Simulation summary

Compound	Symmetry	System	Functional	Remark	Result
CaZn4Al2	I4/mmm	(101) surface, 4.1 Å film	MACE-MPA-0 (machine-learned potential)	-	surface energy σ 0.79 J/m²
Ta₂Au	Fmmm	Zr dopant on a Ta site (ZrTa), 12.5% Zr substitution	HSE	-	DOS within ~0.4 eV of E_F 0.616 states/eV per atom
CdZn4Se2Te3	R3m	(11-20) surface, 8.4 Å film	r2SCAN+SOC	doubtful: it includes the strain energy of another functional's geometry	surface energy σ 0.24 J/m²
Mg₂Rh₆C(111) slab	Fm3̄m	18.1 Å slab	GGA-PBEsol	-	DOS within ~0.2 eV of E_F 0.773 states/eV per atom
SrAg6F8	R-3	neutral Ag vacancy, 30-atom cell	GGA-PBEsol	-	total magnetization of the cell 0.993 μB; maximum spin magnetic moment on a single atom 0.156 μB
β-ZrSi(100) slab	-	5.6 Å slab	r²SCAN	-	surface energy σ 2.38 J/m²
Tl6Cd2BiSb	Pm	-	r²SCAN	-	DOS within ~0.4 eV of E_F 0.465 states/eV per atom
TiVMoCo	F4̄3m	-	MACE-MPA-0 (machine-learned potential)	-	formation enthalpy -0.19 eV/atom